Computed values

With PBEsol+DMFT, we obtain for α′-FeCo a largest long-lived d-shell local moment in the paramagnetic state of 2.318 μ_B and a largest unscreened (instantaneous) d-shell local moment of 2.618 μ_B.